Relaxed structures from a DFT study of Zn on Al's site near the interface of amorphous Al2O3 on amorphous InGaZn4O7

They can include metastable forms and reference structures, such as a clean host or a free molecule. Learned potentials proposed many of the starting structures, and made any amorphous part.

A periodic cell (Al103Ga22In22O310Zn89, charge +1), relaxed in HSE06:
546
Lattice="11 11 0 -11 11 0 0 0 25.5228" pbc="T T T"
Al -7.376 12.351 0.036
Zn 3.582 4.408 0.056
Zn 0.584 1.365 0.214
O -2.424 7.779 0.168
Zn 0.565 12.363 0.158
O -5.471 14.92 0.179
O 5.525 14.892 0.155
O -2.416 18.759 0.157
Al -0.276 4.607 0.349
Al -0.283 15.572 0.267
Zn 2.269 7.007 0.356
Zn -5.897 8.636 0.373
Zn 5.101 8.621 0.361
Zn 2.246 17.982 0.367
Zn -0.464 18.902 0.42
Zn -0.468 7.898 0.49
Ga -4.375 11.504 0.508
Ga 6.649 11.501 0.489
O -3.99 9.74 0.56
O 7.039 9.742 0.556
In -3.389 5.844 0.682
O 3.214 8.872 0.741
In -3.412 16.821 0.669
O -7.791 8.844 0.759
O 3.012 5.641 1.424
O -4.979 7.207 1.413
O 6.028 7.207 1.419
Zn -2.389 13.313 1.397
Zn 8.626 13.293 1.414
O 3.012 16.593 1.39
O 3.939 12.891 1.642
O -7.033 12.861 1.692
O -0.56 1.563 1.832
O -0.564 12.566 1.782
O -0.089 15.453 2.046
O -3.213 3.979 2.056
O -0.111 4.495 2.13
O 0.888 7.609 2.129
In -3.247 8.461 2.104
In 7.767 8.459 2.096
O -4.13 12.367 2.108
O 6.862 12.368 2.09
O -3.228 14.991 2.066
O 0.884 18.595 2.076
In 5.732 14.212 2.25
In -5.277 14.203 2.276
Zn 4.481 6.53 2.389
Zn 4.464 17.521 2.359
O -2.35 6.585 2.537
Zn 1.374 16.68 2.544
O -2.32 17.59 2.542
Zn 1.389 5.715 2.581
Zn -8.629 8.911 2.609
Zn 2.395 8.919 2.578
Zn -0.302 10.9 2.735
Zn 10.737 10.902 2.809
O -1.452 9.352 2.937
O -1.451 20.363 2.938
O -9.308 10.693 3.019
O 1.678 10.7 3.013
Ga 3.062 11.985 3.011
Ga -7.936 11.965 3.054
Zn 0.337 13.802 3.128
Zn 0.343 2.806 3.164
O 4.867 4.878 3.319
O 4.885 15.885 3.296
Zn -0.5 18.693 3.525
In -2.054 4.833 3.64
Zn -0.48 7.716 3.572
O -7.198 7.915 3.605
O 3.801 7.931 3.615
O -4.032 9.591 3.627
O 6.961 9.584 3.615
In -2.068 15.833 3.645
O 2.189 2.458 3.794
O -6.587 11.02 3.845
O 4.388 11.039 3.828
Zn 6.299 11.648 3.848
O 2.182 13.454 3.778
Zn -4.681 11.655 3.866
O 5.544 13.555 4.342
Zn -5.706 8.947 4.43
Zn 5.316 8.921 4.442
O -5.432 13.547 4.367
O 1.965 16.456 4.426
O 1.969 5.483 4.458
Ga -2.351 10.01 4.583
Ga 8.638 10.007 4.582
In 3.455 14.858 4.612
O -0.786 3.407 4.692
In 3.431 3.869 4.654
O -0.725 11.174 4.748
O -0.783 14.415 4.651
Zn -5.234 5.72 4.83
O 10.268 11.159 4.784
Zn -5.247 16.71 4.848
O 0.932 8.412 4.901
O 0.921 19.372 4.853
O -1.032 6.318 5.013
O -1.03 17.304 5.021
Zn 2.619 7.339 5.083
Zn 1.053 10.367 5.066
Zn 2.608 18.31 5.058
O -3.412 5.022 5.283
Zn -10.018 10.308 5.253
O 7.664 11.423 5.34
O -3.418 16.027 5.29
O -3.322 11.409 5.372
O -4.647 7.373 5.551
O 6.333 7.368 5.564
In 0.388 4.849 5.738
Zn 4.229 11.444 5.725
Zn -6.74 11.467 5.731
In 0.395 15.824 5.724
O -2.062 8.633 5.77
O -2.083 19.621 5.762
Ga -2.871 6.871 5.905
Zn 9.411 12.549 5.927
Ga -2.89 17.866 5.911
Zn -1.593 12.505 5.955
O -6.356 15.632 6.099
O 4.636 15.643 6.074
O -5.912 9.734 6.197
O 5.098 9.743 6.184
O -8.596 11.234 6.202
O 2.374 11.186 6.218
In -4.552 14.218 6.197
In 6.436 14.218 6.176
In -0.254 7.965 6.618
In -0.269 18.913 6.584
O 1.806 3.597 6.673
O 1.78 14.561 6.683
O 3.229 18.724 6.836
O 3.243 7.737 6.863
Zn -4.373 10.796 6.925
Zn 6.627 10.814 6.904
Zn 1.519 1.673 7.034
O -5.625 12.454 7.021
O 5.345 12.456 7.009
Zn 1.495 12.636 7.045
O 8.168 13.445 7.139
Zn -5.695 8.118 7.217
Zn 5.306 8.145 7.244
O -2.805 13.458 7.153
O 0.556 6.165 7.425
Zn -8.238 9.587 7.431
O 0.555 17.144 7.422
O 0.715 20.483 7.442
Zn 2.719 9.58 7.489
O -0.304 1.485 7.588
O -0.318 12.431 7.618
O -2.271 6.923 7.731
O 0.736 9.385 7.66
O -2.268 17.916 7.728
Zn 4.689 5.124 7.984
Zn 4.675 16.11 7.967
O -4.742 15.042 8.206
O 6.25 15.044 8.183
Zn 2.322 17.777 8.23
Zn 2.314 6.808 8.255
Zn -1.318 2.862 8.54
Ga 1.965 3.849 8.527
O -5.412 6.756 8.529
O 5.599 6.767 8.549
O -4.225 9.671 8.48
O 6.759 9.662 8.451
Ga 1.961 14.813 8.534
Zn -6.763 12.182 8.577
Zn 4.219 12.172 8.571
Zn -1.29 13.843 8.567
Zn 0.02 21.836 8.626
Zn 0.02 10.819 8.703
Zn -3.699 5.64 8.821
Zn -3.987 13.363 8.811
Zn 6.969 13.362 8.8
Zn -3.689 16.629 8.848
O -7.173 10.301 8.897
O 3.827 10.291 8.947
O -8.436 13.138 8.893
O 2.536 13.094 8.903
Zn -0.754 5.724 8.953
Zn -0.747 16.705 8.964
O 3.114 5.131 9.118
In 8.32 8.521 9.133
O 3.105 16.107 9.107
In -2.668 8.525 9.151
O -2.219 4.479 9.34
O -2.209 15.458 9.35
O 0.397 4.014 9.437
O 0.397 14.98 9.452
O 9.499 10.133 9.702
O -1.505 10.126 9.779
O 2.404 7.714 9.907
O -5.31 12.411 9.928
O 5.653 12.413 9.936
O 2.36 18.723 9.854
Zn -5.284 10.258 10.118
Zn 5.698 10.253 10.093
O -2.424 13.028 10.113
O 8.543 13.048 10.061
O -9.834 10.983 10.228
O -0.541 7.111 10.284
O 1.167 10.954 10.306
O -0.542 18.107 10.275
O -3.473 7.098 10.413
Zn -5.487 7.287 10.389
Zn 5.526 7.292 10.411
O -3.462 18.096 10.414
In -8.16 9.62 10.653
In 2.853 9.605 10.725
Ga 8.569 11.39 10.832
Ga -2.428 11.379 10.912
In -8.868 12.711 10.963
In 2.133 12.677 10.999
Ga -2.606 3.687 11.093
Ga 1.095 7.255 11.073
Ga -2.568 14.666 11.117
Ga 1.096 18.248 11.068
Zn 3.476 5.122 11.213
O -6.253 8.854 11.226
Zn 3.447 16.102 11.222
O 4.779 8.857 11.282
Zn 0.388 4.41 11.398
Zn -0.219 9.961 11.449
O -3.841 10.418 11.438
O 7.163 10.427 11.375
Ga -5.596 13.486 11.378
Ga 5.363 13.478 11.394
O -4.383 14.896 11.365
O 6.57 14.897 11.357
Zn 0.409 15.364 11.412
Zn -0.204 20.995 11.376
O -7.293 14.2 11.508
O 3.66 14.175 11.491
Zn -2.028 6.942 11.724
Zn -2.008 17.944 11.72
O -7.511 11.341 11.758
O -1.425 4.933 11.857
O -6.096 6.157 11.93
O 3.447 11.298 11.886
O -1.398 15.915 11.855
O 4.947 6.152 11.961
O 1.191 19.818 12.013
O 1.716 5.766 12.067
O 1.188 8.787 12.079
O 1.692 16.75 12.066
O 0.731 2.667 12.179
O 9.809 11.443 12.173
O 0.733 13.625 12.229
O -1.192 11.415 12.268
O -1.642 19.65 12.637
O -1.615 8.621 12.675
O -2.578 2.62 12.822
Zn -4.58 5.314 12.765
Zn -4.528 16.3 12.78
O -2.533 13.627 12.917
Zn -6.343 7.862 12.967
Zn 4.744 7.85 13.012
Zn 7.719 9.591 13.01
Ga -0.837 2.005 13.131
Zn -3.292 9.534 13.059
O -5.373 12.649 13.12
O 5.585 12.652 13.141
Ga -0.809 12.97 13.22
Al -6.874 11.542 13.359
Al 4.1 11.53 13.473
O -3.061 6.225 13.628
O -2.999 17.225 13.63
Zn -0.017 19.586 13.646
Zn 0.003 8.492 13.699
Zn -1.403 5.27 13.817
Zn -1.338 16.247 13.797
O 3.023 7.537 13.924
O 2.949 18.524 13.917
Al 2.03 6.06 14.011
Ga 7.08 13.465 14.049
Zn -6.7 14.244 14.043
Zn 1.574 2.671 14.132
O -4.739 8.302 14.105
Ga -3.896 13.418 14.117
Al 1.935 17.065 14.063
O 2.72 4.417 14.236
O 6.348 8.316 14.184
O -6.775 9.994 14.232
Zn 1.569 13.691 14.168
Zn 4.286 14.246 14.166
O 0.158 17.683 14.182
O 0.228 6.598 14.25
O -7.822 12.639 14.251
O -4.815 15.07 14.342
O 6.144 15.097 14.346
O 2.714 15.43 14.294
O -0.59 3.685 14.395
O 4.23 9.993 14.436
O 3.171 12.647 14.362
O -0.465 14.699 14.424
O 0.136 1.306 14.482
O -3.806 10.58 14.649
O 7.198 10.658 14.587
O 0.176 12.252 14.587
O 1.175 20.671 14.74
Al -8.192 9.004 14.867
O 1.21 9.563 14.87
Al -3.55 7.285 14.983
Al 2.853 8.902 15.016
Al -3.373 18.311 14.985
Al -5.279 9.737 15.266
Al 5.827 9.774 15.299
Al -10.65 11.002 15.541
Al 0.322 10.887 15.557
O 7.844 12.91 15.652
O -3.223 12.862 15.769
O -1.842 18.771 15.849
O -2.113 7.801 15.859
O 9.697 10.392 15.929
Al 8.147 11.2 15.926
O 4.38 5.709 15.996
O 1.887 5.999 15.999
Al -2.915 11.148 16.015
Al -5.105 15.781 16.042
O 1.608 16.89 15.966
Al 0.023 17.725 16.017
Al -0.303 3.617 16.098
Al 2.977 4.424 16.14
Al 0.233 6.574 16.058
O -1.293 10.397 16.069
O -6.457 14.232 16.12
Al 5.847 15.746 16.103
O -4.325 6.359 16.245
O 4.657 14.248 16.2
Al -0.286 14.76 16.153
Al 2.798 15.493 16.204
O 4.229 16.656 16.223
O 1.458 3.235 16.253
O 1.45 14.19 16.328
O -4.103 17.391 16.287
O -7.804 8.779 16.508
O -5.71 11.141 16.542
O -0.871 5.3 16.555
O 5.414 11.218 16.62
O -1.015 16.379 16.555
O 3.071 8.425 16.68
O -4.67 8.873 16.712
O 6.56 9.013 16.752
O -3.522 4.17 16.943
Al -1.384 8.869 17.005
O -3.656 15.142 16.97
Al -1.217 19.974 16.974
O 0.186 8.028 17.054
O 1.126 11.393 17.103
O -10.137 11.52 17.064
Al -6.21 12.764 17.068
O 0.366 19.176 17.079
Al 4.909 12.836 17.18
O -1.168 2.714 17.334
O -1.137 13.772 17.279
Al 3.508 6.528 17.363
Al 7.964 13.489 17.381
Al 1.602 1.972 17.521
Al -2.389 5.377 17.532
Al -3.122 13.528 17.517
Al -2.567 16.422 17.505
O -3.333 11.007 17.748
O 7.858 11.278 17.73
Al 1.681 13.063 17.657
Al 2.013 19.664 17.738
Al -4.57 7.416 17.809
Al 6.439 7.546 17.832
Al 3.664 17.146 17.822
O 3.108 4.72 17.915
Al 1.678 8.556 17.922
O -7.741 12.509 17.932
Al -4.983 10.205 17.972
O 3.331 12.544 17.964
O 1.404 10.392 18.099
Al 6.153 10.376 18.05
O 2.977 15.53 18.093
O -4.913 13.328 18.165
O 6.269 13.405 18.212
O 5.025 6.639 18.418
O -3.106 6.651 18.533
O -5.782 6.32 18.595
O 2.437 7.152 18.613
O -3.236 17.658 18.616
O 2.558 18.232 18.614
O -1.565 9.473 18.675
O 9.443 9.464 18.652
O -8.817 10.018 18.847
O 1.092 2.942 18.905
O -1.878 15.603 19.036
Al -0.757 3.14 19.145
O -1.672 4.671 19.072
O -5.085 8.743 19.057
O 5.974 8.918 19.071
O -2.403 12.972 19.107
O 1.025 13.844 19.061
Al -0.918 14.059 19.13
Al -7.685 11.312 19.236
O -5.935 11.088 19.332
Al -2.17 11.197 19.256
Al 8.97 11.224 19.26
O 8.558 13.163 19.327
Al 2.523 4.164 19.45
O 5.233 11.304 19.423
Al 3.649 12.082 19.63
Al -5.277 14.076 19.697
O 0.836 8.498 19.766
Al 6.924 13.905 19.779
Al 2.493 15.086 19.767
Al 5.208 5.939 20.037
Al -0.9 8.584 20.022
O -4.564 15.677 20.005
O 1.144 16.392 20.03
Al -1.032 19.493 20.023
O 1.182 5.273 20.067
O -7.072 14.105 20.096
Al -2.83 16.627 20.141
O 0.7 19.445 20.134
O -0.367 0.369 20.175
O -4.188 4.632 20.153
Al -5.597 5.714 20.234
Al -2.624 5.721 20.15
O -0.567 11.519 20.235
Al 2.141 6.912 20.32
Zn 0.982 10.364 20.281
O 3.693 13.721 20.305
Al 1.941 18.066 20.3
Al -9.867 10.196 20.369
O -1.504 7.062 20.473
O 7.807 10.841 20.546
O -1.592 17.95 20.466
O 3.6 5.588 20.631
Al -5.942 8.551 20.58
Al 5.054 8.636 20.553
O -3.289 10.782 20.584
O 2.596 11.22 20.679
O 3.748 16.322 20.66
O -8.593 11.451 20.76
O 3.346 8.297 20.933
Al -4.936 11.315 20.886
O -0.428 3.061 20.963
O -7.671 8.266 20.96
Al 6.18 11.329 20.999
O -0.622 14.196 20.973
O 5.896 7.153 21.147
O -5.119 13.052 21.127
O 6.146 13.123 21.143
O -5.08 7.088 21.224
Al 0.43 15.548 21.389
Al 0.63 4.388 21.452
O -1.393 9.242 21.618
O -1.489 20.193 21.591
Al -0.21 1.452 21.686
O -5.717 9.922 21.661
O 5.384 9.912 21.68
Al -0.333 12.583 21.661
Al -6.751 13.644 21.839
Al 4.546 13.604 21.854
O 2.034 14.921 21.936
O -2.505 5.634 22.028
O -2.681 16.574 22.002
O 2.233 3.772 22.061
O 1.834 6.663 22.112
O 1.866 17.652 22.101
Al -1.898 7.39 22.188
Al -2.547 10.517 22.22
Al 8.454 10.493 22.216
Al -1.947 18.301 22.174
O -10.128 10.179 22.3
Al 3.323 5.347 22.509
Al 2.382 11.276 22.462
O 9.269 12.142 22.51
Al 3.285 16.321 22.477
O 0.973 10.107 22.557
Al -8.654 11.34 22.557
O 4.096 12.083 22.632
O -1.783 12.184 22.568
Al -7.981 8.039 22.741
Al 2.989 8.091 22.711
O -7.037 12.139 22.741
O 1.137 12.669 22.743
O -6.272 15.09 22.812
O 4.784 15.063 22.821
O 1.095 1.659 22.94
O 6.872 11.346 22.935
O -0.157 4.83 22.988
O 7.663 7.946 22.992
O -3.333 7.99 22.985
O -4.179 11.316 22.987
O -0.29 15.948 22.956
O -6.751 6.797 23.143
O 4.238 6.851 23.127
Al -4.979 7.223 23.098
Al 6.008 7.222 23.051
O -0.531 18.542 23.241
O -0.531 7.537 23.307
Al -2.1 15.624 23.335
O -3.384 3.416 23.387
Al -1.994 4.652 23.358
O -7.771 9.843 23.444
Al -5.932 10.546 23.376
Al 5.082 10.517 23.383
O -3.474 14.4 23.395
Al -0.366 20.335 23.366
Al -0.344 9.349 23.465
O 3.318 9.839 23.45
Al -3.15 12.679 23.548
Al 7.941 12.685 23.535
Al 1.673 14.257 23.647
Al 0.833 17.38 23.636
Al 0.851 6.392 23.661
Al 1.676 3.299 23.786
O -2.01 9.975 23.893
O 8.983 9.959 23.873
Al -4.966 15.238 24.01
Al 6.096 15.237 24.026
O 2.296 16.073 24.042
O 2.317 5.124 24.085
O -5.244 8.853 24.087
O 5.796 8.862 24.095
O -4.395 5.891 24.21
O 1.964 7.887 24.196
O -4.44 16.893 24.202
O 1.967 18.857 24.199
Al -3.275 8.914 24.549
Al 7.723 8.887 24.543
O 3.063 13.714 24.623
O -7.951 13.752 24.76
Al 2.118 9.597 24.949
Al -8.863 9.574 24.989
O 5.065 11.42 25.045
O 0.414 14.159 24.98
O 0.434 3.188 25.118
O -1.887 4.768 25.137
O -5.965 11.395 25.072
O -1.924 15.731 25.118
O 0.323 20.533 25.057
O 0.308 9.522 25.188
O -3.028 12.495 25.267
O 8.015 12.485 25.253
O 0.383 6.173 25.433
O 2.178 11.345 25.44
O 0.364 17.156 25.392
O -8.819 11.328 25.479
Al 3.628 12.356 25.509
Zn 3.559 15.366 25.515
